Calculated properties

sinoite (Si$_2$N$_2$O), N-on-O antisite ($\mathrm{N_{O}}$), charge 0, spin 1/2, about Cs symmetry, nucleus: O with 2 Si at 1.62 Å, 5.19 Å from the atom with the most spin, mean of 2 alike by PBEsol on HSE06 geometries => isotropic ¹⁷O hyperfine coupling a -3.56 MHz, axial ¹⁷O hyperfine coupling b (A∥ = a + 2b) -0.78 MHz, quadrupole coupling eQVzz/h of ¹⁷O -5.00 MHz, net spin on the atom (in its Voronoi cell) 0.005 electrons
WSi$_2$, step running along the [001] direction on the (110) facet, C11b structure, unreconstructed, one layer high, from the vicinal (210) surface with terraces 6.8 Å wide by PBEsol (remark: such dipoles came out smaller than the few measured ones) => step dipole moment per period (positive if it lowers the work function) -0.489 D
non-crystalline In–Ga–Zn oxide with [In]:[Ga]:[Zn] = 10:1:1, O atom (bonded to 3 In; 2.83 Å from the defect) at interstitial H (charge -1; as a hydroxyl; nearest metals Zn at 2.5 Å, In at 2.6 Å, In at 2.7 Å, In at 3.4 Å and In at 3.6 Å) by r2SCAN (remark: such values missed their lab check; a learned potential made the glass; it may ionize in a larger cell; metals trap two of the electrons, and in HSE06 such forms are almost never as stable as charge +1; includes a lasting rearrangement of the glass) => quadrupole coupling C_Q of ¹⁷O 3.02 MHz, field-gradient asymmetry η 0.59
wurtzite GaN co-doped with Ca (25% of cation sites) and Si (25% of cation sites), unstressed, disorder represented by a single Ga$_{24}$Ca$_{12}$Si$_{12}$N$_{48}$ quasirandom cell by r2SCAN (remark: the same calculation in r2SCAN+rVV10 missed its lab check) => optical permittivity perpendicular to c 5.22, optical permittivity along c 5.26
PbZnBa (P6$_3$/mmc), cell and coordinates from the r²SCAN meta-GGA by r²SCAN + Boltzmann transport with a constant mean free path (remark: not checked against measurements) => transverse orbital magnetoresistance Δρ/ρ (averaged over three axes, with field times mean free path at 100 T nm) 2.9 %, transverse orbital magnetoresistance Δρ/ρ (averaged over three axes, with field times mean free path at 1000 T nm) 110 %, longitudinal orbital magnetoresistance Δρ/ρ (averaged over three axes, with field times mean free path at 100 T nm) 0.23 %, longitudinal orbital magnetoresistance Δρ/ρ (averaged over three axes, with field times mean free path at 1000 T nm) 2.8 %
a free-standing (001) film of 8 cation layers cut from polar orthorhombic (Pca21) Hf0.5Zr0.5O2, polar axis c, Hf and Zr in alternate planes, 1×2 cell, with 1 × (O²⁻ added on the positive face and O²⁻ taken off on the negative face) per 53 Å² cell by r²SCAN on r²SCAN+rVV10 geometries (remark: not checked against measurements) => surface energy (mean of both faces) 1.97 J/m², energy relative to the bulk monoclinic (P21/c) phase 461.3 meV per cation, energy of the crystal that it was cut from relative to the bulk monoclinic (P21/c) phase 55.3 meV per cation, vacuum level at the polarization's positive face minus that at its negative face -0.42 eV
peroxide O-O bond arising from self-trapping of holes (net charge +2) in amorphous In-Ga-Zn-O with [In]:[Ga]:[Zn] = 2:1:1, location: within a few Å of O (VBM site), original bonds: Zn 1.98 Å, In 2.15 Å, In 2.17 Å, In 2.32 Å by HSE06 (remark: a learned potential made the glass; not checked against measurements, and a related check on crystals missed; a single hole may be bound too weakly; one site in one model; a lower form of another sort isn't counted) => effective correlation energy U -1.22 eV
gaseous AlMe2(CF3)⁻, doublet, anion of: dimethyl(trifluoromethyl)aluminium by ωB97X-D3(BJ) => zero-point energy 2.270 eV
NiNbAs$_2$ (Pnma), after r2SCAN structural relaxation, unit cell with b < a < c by r²SCAN+SOC => ballistic conductance per area (across the (001) plane) 0.241 ×10¹⁵ S/m², ballistic conductance per area (across the (100) plane) 0.296 ×10¹⁵ S/m², ballistic conductance per area (across the (010) plane) 0.321 ×10¹⁵ S/m², ballistic conductance per area (across the (110) plane) 0.315 ×10¹⁵ S/m², ballistic conductance per area (across the (101) plane) 0.294 ×10¹⁵ S/m², ballistic conductance per area (across the (011) plane) 0.316 ×10¹⁵ S/m²
ZB GaAs, Cr in an interstitial position ($\mathrm{Cr_{i}}$) by r2SCAN => Bader charge of the Cr atom (defect charge +1) 0.76 e
Si(100)-(2×1), with one H on each dimer atom, etch step (*Si)2(*SiH)SiH + H2O(g) + NH3(g) → (*Si)2(*SiH)Si(OH) + H2(g) + NH3(g) (H2O replacing H, with NH3 as the proton's relay), 1.18 nm² cell by r²SCAN+rVV10 (remark: not checked against measurements) => co-adsorption energy of both molecules before reaction (negative if bound) -0.69 eV, reaction energy (from the separated reactants to the separated products) -0.59 eV, reaction energy (from the separated reactants to the adsorbed products, before desorption) -0.97 eV, desorption energy of both gaseous products 0.38 eV
oxygen-vacancy–hydrogen complex near the interface of an amorphous Al$_2$O$_3$ film on amorphous SiO$_2$, at a depth of 1.2 Å in amorphous Al$_2$O$_3$ from interface 1 by TASK (remark: one site in one model; shallow levels aren't counted; the passivant doesn't stay bonded at the defect; includes a wider rearrangement of the stack) => stable charge with the Fermi level at the VBM of amorphous Al2O3 3 e, stable charge with the Fermi level at the CBM of amorphous Al2O3 -1 e